## α-cristobalite SiO2(101) at a single-silanol coverage of 4.9 groups/nm², etch step (*O)2HfF2 + HF(g) → (*O)HfF3 + *OH (HF breaking the Hf-O back bond; once the site has reacted with 1 HF; Hf in place of the reacting Si atom; the site also has a dative bond to *OH), 1.63 nm² supercell
r2SCAN+rVV10 results
vacuum-aligned HOMO level of the starting slab: -8.31 eV
slab LUMO energy vs. vacuum before the reaction step: -1.82 eV
μ⊥(products adsorbed) − μ⊥(initial surface) per cell, positive toward the vacuum: 0.07 e Å

## the aqueous cleavage of the Si-Sb bond of SiH2(OH)-SbH2 (a cluster model of antimony-doped silicon) by HF, 3 further explicit waters, etchant at 1 mol/L, associative path
ωB97M-V/C-PCM//B3LYP-D4 results
remark: this method missed its lab check
Gibbs free energy of activation ΔG‡ at 25 °C for the greatest climb from the reactants or any previously reached minimum: 61.4 kJ/mol
log10 of the Eyring rate constant per bond (s⁻¹) at 25 °C and 1 M etchant: 2.0

## monoclinic ZrO2 (P2_1/c), Mn at an interstitial site
DD-RSH-CAM results
remark: a lower state may be missing; the carriers may be the host's own; a charge may not be stable; this method missed its lab check
highest stable charge state: 5 e

## interstitial C at the (211) twin boundary in θ-CuAl2, most stable interstitial site, one solute atom per 0.74 nm²
r2SCAN results
remark: not checked against measurements
interstitial segregation energy with respect to bulk CuAl2 (negative if segregation is exothermic): -0.20 eV

## Cu(100) with one Cu atom 3.6 Å below the surface replaced by Ag
rev-vdW-DF2 results
Ag height above the topmost atoms of the clean surface: -3.51 Å
shift of Ag from its lattice site: 0.04 Å
Ag–Cu nearest-neighbour distance: 2.59 Å
partial charge on Ag from Bader analysis: -0.18 e
maximum relaxation distance of any host atom: 0.11 Å

## beryllium-doped HfO2 in the polar Pca2_1 phase, Be on 3.12% of cation sites with compensating V_O on 1.56% of O sites, (001) film, +2% epitaxial strain, one Hf31BeO63 SQS supercell
r2SCAN+rVV10 results
effective coordination of Be atoms: 3.0
mean bond distance of Be to its bonded neighbours: 1.567 Å
effective coordination of Hf atoms: 6.5
mean bond distance of Hf to its bonded neighbours: 2.137 Å
effective coordination of O atoms: 3.2
mean bond distance of O to its bonded neighbours: 2.111 Å

## porous organosilicate glass (SiCOH) with two methyl groups to three Si (modelled as Si27C18O45H54), reaction Si-CH3 + H2 → Si-H + CH4 of one molecule with one Si-CH3 bond, lowest found in a search over such bonds
r2SCAN+rVV10 results
remark: barely checked against measurements; the glass is a bond-switching model; probably about 0.2 eV too low, to judge by coupled cluster on molecules
TS energy (relative to the isolated molecule and bare glass): 2.90 eV

## diamond-cubic Ge (Fd-3m), S on Ge's site next to a vacancy of Ge, at the measured lattice, charge -2, atom: Ge with 1 S at 2.41 Å and 3 Ge at 2.45 to 2.48 Å, 2.4 Å from the defect
r2SCAN ΔSCF results
remark: such values missed their lab check; one k-point can split like atoms by about 0.3 eV
initial-state term of ΔEB(Ge 2p) (defective minus perfect crystal): 0.28 eV

## pristine GaN(10-10) after adsorption of 9.1 HF/nm², removal of one surface atom as NH3(g), surface unit cell of 0.99 nm²
r2SCAN+rVV10 results
remark: not checked against measurements; a rebuilt layer, which a real surface needn't reach; an upper bound
removal energy at the easiest site found, with any ligands taken from the surface: 1.97 eV

## ZnGaInO4 (P2/m), migration of the Ge interstitial, with its cations ordered, path: the lowest for long-range travel along one line, charge +2
PBEsol results
remark: a rival form or path lies close; not checked against measurements
ΔVm (> 0 if the migration barrier rises under compression): 1.2 Å3
rate of change of the diffusion barrier with equibiaxial tensile strain in the (001) plane: -63 meV/%
slope of the hopping barrier versus tensile strain for uniaxial loading along [100]: -29 meV/%

## reactant complex of the gas-phase protolysis Ir(acac)(CO)2 + HCOOH → Ir(HCOO)(CO)2 + Hacac, singlet; Hacac: acetylacetone (enol), acac: acetylacetonate
PW6B95-D3(BJ)//ωB97X-D3(BJ) results
remark: not checked against measurements
enthalpy at 298 K with respect to the infinitely separated reactants: -25.8 kJ/mol

## interstitial oxygen near the interface between amorphous HfO2 and the underlying amorphous InGaZn4O7, 4.3 Å from interface 1 in a-HfO2, coordinated by 2 Hf and 1 O in the +2 charge state and by 3 Hf in the -2 charge state
TASK results
remark: one site in one model; not converged with the cell's size; the same calculation in HSE06 missed its lab check
effective U for charge state +1: 1.12 eV
effective U for charge state 0: 1.15 eV
effective U for charge state -1: -0.85 eV